Simulation summary

Compound  Symmetry  Functional  Result
Hf2Zr2FeNiAs2  Pm  DFT-r2SCAN  mean distance from Hf to its 7 nearest neighbours 2.791 Å
HfTiSe4  Pc  DFT-HSE06  mean distance from Hf to its 7 nearest neighbours 2.715 Å; mean distance from Ti to its 7 nearest neighbours 2.647 Å